First-principles data

formula  symmetry  theory  mass per unit volume [g/cm3]  energy above the lowest-energy combination of other phases [meV per atom]
Sm2CoAlO6 (samarium cobalt aluminum oxide)  P21/c  r2SCAN+U  7.64  -4